Calculated properties

## amorphous In-Ga-Zn-O (In:Ga:Zn = 3:1:1), O atom (bonded to 1 In and 3 Ga; 2.58 Å from the defect) at an O vacancy holding one H (charge +1; as H on metal; the missing O was bonded to 1 In and 2 Ga; nearest metals Ga at 1.9 Å, Ga at 2.2 Å, In at 2.8 Å, In at 3.4 Å and In at 3.5 Å)
r2SCAN results
remark: not checked against measurements; a learned potential made the glass; without the cell's charged background, about 0.2 eV higher per unit of positive charge; with the core hole its sign may differ
initial-state O 1s binding-energy shift (relative to its element's mean in the defect-free film): 0.00 eV
initial-state O 1s binding-energy shift (relative to the same atom without the defect): 0.14 eV

## rutile SnO2 (space group P42/mnm), Rh on Sn's site, charge +1, spin 1, about D2h symmetry, nucleus: Sn with 6 O at 2.05 to 2.10 Å, 3.2 Å from the atom with the most spin, mean of 2 alike
HSE06 results
remark: the isotropic part lacks core polarization
principal ¹¹⁹Sn hyperfine value (smallest in size): 51.3 MHz
principal ¹¹⁹Sn hyperfine value (middle in size): 51.8 MHz
principal ¹¹⁹Sn hyperfine value (largest in size): 53.4 MHz

## 4H-silicon carbide, Cl_C-C_Si pair, 4H polytype, charge +2, spin 1/2, on the hexagonal site of Si and the quasi-cubic site of C, about Cs symmetry, nucleus: Si with 4 C at 1.87 to 1.92 Å, 2.8 Å from the atom with the most spin, mean of 2 alike
HSE06 results
remark: the isotropic part lacks core polarization
principal ²⁹Si hyperfine value (smallest in size): -16.5 MHz
principal ²⁹Si hyperfine value (middle in size): -16.9 MHz
principal ²⁹Si hyperfine value (largest in size): -21.5 MHz

## Ge–Ge bond scission in Ge(GeH3)2(OH)-GeH3 (Ge cluster model) by aqueous HF2⁻ in the presence of NH4⁺, direct mechanism with no adduct intermediate, 3 additional explicit waters, preformed etchant complex at 1 mol/L
r²SCAN-D4/SMD//B3LYP-D4 results
remark: this method missed its lab check; ωB97M-V's barriers for Ge and SiGe are far above those from measured etch rates
Gibbs energy barrier at 25 °C (largest rise from the reactants or any minimum reached first): 126.1 kJ/mol
log10 of the Eyring rate per bond in s⁻¹ (25 °C, 1 mol/L of preassociated etchant): -9.3

## alpha-quartz SiO2 (space group P3221), Zr on Si's site next to interstitial O, charge -1, spin 1/2, about C1 symmetry, nucleus: O with 1 Si at 1.68 Å and 1 Zr at 2.05 Å, part of the defect, 2.04 Å from the atom with the most spin
r²SCAN on HSE06 geometries results
remark: in a test radical the isotropic part was over 25% off the all-electron value
isotropic ¹⁷O hyperfine coupling a: -48.2 MHz
axial ¹⁷O hyperfine coupling b (A∥ = a + 2b): -72.7 MHz

## Ge dangling bond backed by Si_2Ge, with added F, in the interface region of SiO2 on a strain-relaxed Si0.75Ge0.25(001) substrate, z = 0.9 Å into Si0.75Ge0.25, with z = 0 at interface 1
HSE06 results
remark: one site in one model; shallow levels aren't counted; a lower structure may be missing
stable charge across the gap of Si0.75Ge0.25: 0.00 e

## outward N diffusion at Ru(10-10), N coverage 4.3 nm⁻² (3 per cell), least strongly bound atom, lowest-energy site at depth 2.15–4.3 Å → lowest-energy subsurface site at depth ≤ 2.15 Å, others stay on the surface
r²SCAN+rVV10 on rescaled rev-vdW-DF2 geometries results
remark: not checked against measurements
overall barrier (without zero-point energy): 1.36 eV

## gas-phase SiH4 activation by Ir(CH2CHCH2)(CO)3 through oxidative addition to yield IrH(CH2CHCH2)(SiH3)(CO)3
ωB97X-D3(BJ) results
Hirshfeld charge on the Ir in the product: 0.04 e

## a-Si:H with C_H = 10 at.% (simulation cell: H12Si108), reaction Si-Si + HCl → Si-Cl + H-Si of one molecule with one Si-Si bond, attack on Si bonded to 4 Si at one representative 2.41 Å bond, displacing Si bonded to 4 Si at 90°, 107° and 118° to the breaking bond
r²SCAN+rVV10 results
remark: barely checked against measurements; a learned potential made the glass; other bonds change too; probably about 0.2 eV too low, to judge by coupled cluster on molecules; the highest of 2 saddles
activation barrier (from the molecule's lowest state beside the bond): 0.20 eV

## 2H-WS2 (space group P63/mmc), Cl on S's site next to interstitial H, 2H polytype, at the measured lattice, charge 0, Cs symmetry, local vibrational mode: the 3rd highest of 6, a bend or wag of H across its bonds to W and Cl
HSE06 results
harmonic wavenumber: 664 cm-1

## gaseous AlMe2(NSi2H6), name: (disilylamido)dimethylaluminium
binary-encounter-Bethe (BEB) theory on G0W0 levels//ωB97X-D3(BJ) results
remark: not checked against measurements
total electron-impact ionization cross section at 12 eV: 0.560 Å²
total electron-impact ionization cross section at 15 eV: 3.07 Å²
total electron-impact ionization cross section at 20 eV: 8.29 Å²
total electron-impact ionization cross section at 30 eV: 15.2 Å²
total electron-impact ionization cross section at 50 eV: 19.9 Å²
total electron-impact ionization cross section at 70 eV: 20.4 Å²

## rocksalt magnesia, Ti_Mg-B_Mg pair, charge +1, C1 symmetry, local vibrational mode: the 4th highest of 4
r2SCAN results
share of the mode's kinetic energy (on the defect's B): 0.56
share of the mode's kinetic energy (on an O 1.39 Å from the defect's B): 0.09
share of the mode's kinetic energy (on an O 1.41 Å from the defect's B, the higher in share of 2 such): 0.08
share of the mode's kinetic energy (on an O 1.41 Å from the defect's B, the lower in share of 2 such): 0.07
share of the mode's kinetic energy (on a Mg 2.40 Å from the defect's B): 0.02
angle of the motion from a ⟨111⟩ direction (for the defect's B): 2 degrees

## fluorinated monoclinic HfO2(-111), with 18.3 F per nm², recoil ejection of HfF5 from the surface, kick along the outward normal to the group HfF5 as a whole with ligands that it shared with its neighbours, which has 3 Hf-O and 7 F-Hf bonds to the surface and whose Hf lies 1.78 Å below the highest atom, 1.31 nm² cell at 0 K
r²SCAN molecular dynamics results
remark: not checked against measurements; may be off, as the trajectory didn't conserve energy well; the threshold for a recoil of one of its atoms alone could be quite different
threshold recoil energy (at which the Hf leaves as HfF4): 11.2 eV

## product complex of the gas-phase ligand exchange MoOF4 + Al(N(CH3)2)3 → MoO(N(CH3)2)F3 + Al(N(CH3)2)2F, S = 0
r²SCAN-D4//ωB97X-D3(BJ) results
remark: not checked against measurements
enthalpy at 298 K relative to the separated reactants: -215.8 kJ/mol

## interstitial H in amorphous In-Ga-O with an In/Ga atomic ratio of 1/2, independent structural model 1 with 180 atoms
DD-PBE0 + transition-state theory with r²SCAN prefactors results
remark: a learned potential made the glass; the activation energy is too high, to judge by measurements
log10 of the defect's diffusivity in cm²/s (at 100 °C, Fermi level at the conduction band minimum, with trapping at charge -1): -22.4
log10 of the defect's diffusivity in cm²/s (at 200 °C, Fermi level at the conduction band minimum, with trapping at charge -1): -18.0
log10 of the defect's diffusivity in cm²/s (at 300 °C, Fermi level at the conduction band minimum, with trapping at charge -1): -15.0
log10 of the defect's diffusivity in cm²/s (at 400 °C, Fermi level at the conduction band minimum, with trapping at charge -1): -13.0

## InGaZnO4 (IGZO) (space group P2/m, No. 10), V_Zn-Ga_Zn pair, no cation disorder, net spin moment per supercell 1 μB in charge state 0 and 0 μB in charge state -1
r²SCAN + one-dimensional multiphonon theory with HSE06 coupling results
remark: one charge is never the lowest (negative U); such values missed their lab check badly, and real capture can be far faster
direct multiphonon capture cross-section at 300 K (electron capture at charge 0): 1.3e-20 cm²